| Formula | Case | Theory | avg. NN distance rNN [angstrom] | Thickness between the outermost atoms [angstrom] | d_min(Te–first shell) [angstrom] | Maximum distance from Te to its first-shell neighbors [angstrom] | Resulting in-plane strain in the transverse direction [%] |
|---|---|---|---|---|---|---|---|
| In2TeSe | two-dimensional crystal, in-plane uniaxial ε = -2%, ⊥ shortest lattice translation | GGA-PBEsol | 2.721 | 5.466 | 2.795 | 2.801 | 0.583 |